Calculated properties

gas-phase reaction Sn(tBu)(NMe2)3 → SnH(tBu)(NMe2)2 + MeN=CH2 | PBE0-D3(BJ) | magnitude of the transition state's imaginary frequency 748 cm-1 | C-H distance in the transition state (breaking bond) 1.689 Å | Sn-N distance in the transition state (breaking bond) 2.417 Å | Sn-H distance in the transition state (forming bond) 1.963 Å
gas-phase reaction W(NEtMe)5 → W(NHMe)(NEtMe)4 + C2H4 | PBE0-D3(BJ) | magnitude of the transition state's imaginary frequency 1190 cm-1 | C-H distance in the transition state (breaking bond) 1.618 Å | N-C distance in the transition state (breaking bond) 1.525 Å | N-H distance in the transition state (forming bond) 1.180 Å